Calculated properties

[r2SCAN] Y3Rh4Zn (R-3m): first-neighbor distance r(Y–Rh) = 2.70 Å, first-neighbor distance r(Rh–Zn) = 2.79 Å
[r2SCAN] Ca3Pd7Ag2 (R-3m): shortest Pd–Pd distance = 2.68 Å, first-neighbor distance r(Pd–Ag) = 2.75 Å, first-neighbor distance r(Ca–Pd) = 3.08 Å, first-neighbor distance r(Ca–Ag) = 3.13 Å
[r2SCAN+rVV10] CuH10C10P2O2I (C2): first-neighbor distance r(H–O) = 0.98 Å, first-neighbor distance r(H–C) = 1.08 Å, first-neighbor distance r(C–O) = 1.36 Å, first-neighbor distance r(C–P) = 1.72 Å, first-neighbor distance r(Cu–P) = 2.18 Å, first-neighbor distance r(Cu–I) = 2.65 Å
[r2SCAN] Sr2ZnTiS5 (Cmc2_1): first-neighbor distance r(Zn–S) = 2.24 Å, first-neighbor distance r(Ti–S) = 2.34 Å, first-neighbor distance r(Sr–S) = 2.92 Å
[r2SCAN] tricopper arsenide (Cu3As) (Pm-3m): first-neighbor distance r(Cu–As) = 2.62 Å, shortest Cu–Cu distance = 2.62 Å
[r2SCAN+rVV10] K2PbI4 (Cmmm): first-neighbor distance r(Pb–I) = 3.25 Å, first-neighbor distance r(K–I) = 3.45 Å
[r2SCAN] triiron aluminide (Fe3Al) (P6_3/mmc): shortest Fe–Fe distance = 2.47 Å, first-neighbor distance r(Fe–Al) = 2.59 Å
[r2SCAN] YMgPd4Sn2 (R-3m): first-neighbor distance r(Mg–Pd) = 2.66 Å, first-neighbor distance r(Pd–Sn) = 2.78 Å, first-neighbor distance r(Y–Pd) = 2.95 Å
[r2SCAN+rVV10] Na2InPuBr8 (P2/m): first-neighbor distance r(In–Br) = 2.62 Å, first-neighbor distance r(Pu–Br) = 2.80 Å, first-neighbor distance r(Na–Br) = 2.86 Å
[r2SCAN] BaSrCa5 (C2/c): shortest Ca–Ca distance = 3.66 Å, first-neighbor distance r(Sr–Ca) = 3.79 Å, first-neighbor distance r(Ba–Ca) = 3.89 Å
[r2SCAN] Ag7SnSe6 (R3): first-neighbor distance r(Ag–Se) = 2.64 Å, first-neighbor distance r(Sn–Se) = 2.73 Å
[r2SCAN+rVV10] BaPtSb (P-6m2): first-neighbor distance r(Pt–Sb) = 2.63 Å, first-neighbor distance r(Ba–Pt) = 3.59 Å